Computed values

crystal, symmetry, method, remark, energy of mixing from HfSn2GeO8 and HfW2GeO8 in the Immm structure [meV/atom]
GeHfO8SnW, No. 44, TPSS, doubtful: it includes the strain energy of another functional's geometry, 36.17